Calculated properties

CaZn$_2$AlSn (space group F222) by rev-vdW-DF2 (remark: doubtful) => DOS within ~0.4 eV of E$_F$ 0.269 states/eV per atom
MgNi$_2$AsO$_6$ (space group R3), neutral point defect V$_{\mathrm{Ni}}$ (site 2 of 2), 40-atom supercell by DFT (PBEsol) => DOS within ~0.4 eV of E$_F$ 0.258 states/eV per atom, spin polarization around the Fermi energy 28.30 %, net spin magnetic moment per cell 7.777 μ_B, maximum local spin moment 1.307 μ_B